Calculated properties

Compound & Space group & System & Method & Remark & Substitution energy [eV] \\
\hline
In₂CuLiSe₄ & I-42m & Cd-for-In substitution (Cd_In), substitution level 1/8 & PET-MAD-S 1.6 (machine-learned potential) & - & 0.5 \\
Tl₂LaRbI₆ & R3 & In-for-Tl substitution (In_Tl) (site 1 of 2), substitution level 1/6 & HSE & - & 0.5 \\
Al₇Au₂Sr₃ & C2/m & Hg-for-Al substitution (Hg_Al) (7-fold site), substitution level 1/21 & HSE & doubtful: it includes the strain energy of another functional's geometry & 0.1 \\
InNb₃ & Pm-3n & Ag-for-In substitution (Ag_In), substitution level 1/8 & HSE & - & 1.1 \\
Fe2Co3 & I4/mmm & Ir substituting for Co (8-fold site), 1 in 15 & r²SCAN & - & 0.1 \\
Sr2AuGa4Ge3 & P-4m2 & Hg substituting for Au, 1 in 4 & PET-OMAD-S (machine-learned potential) & - & 0.6 \\
Ni₅Co & Cmmm & Pd-for-Ni substitution (Pd_Ni) (site 2 of 3), substitution level 1/30 & r²SCAN & - & 0.3 \\
Sn₂Hf₃S₃Se₇ & P3m1 & Sb-for-S substitution (Sb_S) (site 2 of 3), substitution level 1/9 & PET-OMat-S (machine-learned potential) & doubtful: it includes the strain energy of another functional's geometry & 3.1 \\
Al₃Ga₄N₃P₄ & Cm & C-for-N substitution (C_N) (next to 4 Al), substitution level 1/9 & PBEsol+D3(BJ) & doubtful: it includes the strain energy of another functional's geometry & 2.4 \\
cadmium oxide (CdO) & R3m & F-for-O substitution (F_O) (site 1 of 3), substitution level 1/12 & r2SCAN+D3(BJ) & - & -1.2 \\
Nb₆CP₂ & C2/m & Ta-for-Nb substitution (Ta_Nb) (14-fold site), substitution level 1/18 & MACE-MPA-0 (machine-learned potential) & - & 0.1 \\
antiperovskite InNi₃N & - & Al-for-In substitution (Al_In), substitution level 1/8 & rev-vdW-DF2 & doubtful: it includes the strain energy of another functional's geometry & -0.7 \\
AgRaSF & P4/nmm & Zn-for-Ag substitution (Zn_Ag), substitution level 1/8 & N12 & - & 0.5 \\
SrPdTe & P63/mmc & I substituting for Te, 1 in 18 & r2SCAN+rVV10+SOC & doubtful: it includes the strain energy of another functional's geometry & 1.4 \\
Ni₂Hf₃Si₄ & C2/m & Ge-for-Si substitution (Ge_Si) (3-fold site), substitution level 1/12 & PET-OMat-S (machine-learned potential) & - & 0.6 \\
Pb₂AlNaO₆ & R3 & Li-for-Na substitution (Li_Na), substitution level 1/4 & GGA-PBEsol & - & -0.6 \\
Sr₂H₃B₅O₁₁ & C2 & N-for-O substitution (N_O) (site 6 of 6), substitution level 1/22 & LDA & doubtful: it includes the strain energy of another functional's geometry & 5.3 \\
Ir₃Ca₅O₁₂ & P-62m & Hf-for-Ir substitution (Hf_Ir), substitution level 1/6 & r²SCAN & doubtful: two programs disagree under PBEsol & -8.0 \\
AlIn₇P₂As₆ & Pmm2 & Sb-for-P substitution (Sb_P) (next to 4 In), substitution level 1/4 & r²SCAN & - & 0.6 \\
CaSnO3 & Pnma & Fe substituting for Sn, 1 in 8 & GGA-PBEsol & - & 2.2 \\
MgHg2Te3 & P3m1 & Se substituting for Te (site 3 of 6), 1 in 18 & SG4 & - & -0.3 \\
IrMgNaH₆ & F-43m & Mn-for-Ir substitution (Mn_Ir), substitution level 1/4 & HSE & - & 3.7 \\
NiAs-type titanium monosulfide & - & C-for-S substitution (C_S), substitution level 1/18 & vdW-DF3-opt2 & doubtful: it includes the strain energy of another functional's geometry & 2.7 \\
ZnScY₂ & P4mm & Ca-for-Y substitution (Ca_Y) (next to 1 Sc, 8 Y and 4 Zn), substitution level 1/16 & r²SCAN & - & 0.3 \\